| crystal | case | theory | remark | result |
|---|---|---|---|---|
| surface-hydroxylated (0001) α-Al$_2$O$_3$ (areal density of bridging OH = 15.3 nm⁻²) | Br atom (in AlBr2; bonded to Al; accepting an H bond from O; one of 2 alike) of the adsorbed product of the step O-H* + AlBr3 → O-AlBr2* + HBr, coverage 0.73 per nm² | PBEsol ΔSCF on r2SCAN+rVV10 geometries | not checked against measurements; the product may have lower forms | Br 3d5/2 binding energy shift relative to Br bonded to Al in gas-phase AlBr$_3$ -3.80 eV |
| amorphous HfO2 with 6.7 OH per nm² | Br atom (bonded to Hf of the surface; accepting an H bond from O) of reacted SiBr4 (split into Br3Si (on O) and Br (on Hf)), coverage 0.84 per nm² | HSE06 ΔSCF on r2SCAN+rVV10 geometries | not checked against measurements; one small patch, and a learned potential made the glass; other products may be lower | Br 3d5/2 binding energy shift relative to Br bonded to Si in gas-phase SiBr$_4$ -3.76 eV |